Simulation summary

| Compound | Space group | Functional | Remark | Formation energy per atom [eV per atom] |
|---|---|---|---|---|
| CoPtAgCu | #25 | r2SCAN+rVV10 | - | 0.11 |
| CrTa4VB6 | #10 | optB86b-vdW | doubtful: it includes the strain energy of another functional's geometry | -0.50 |
| Ta5Mn4Rh | #123 | GGA-PBEsol | - | -0.28 |
| Ta2V2CrRh | #2 | r²SCAN | - | -0.12 |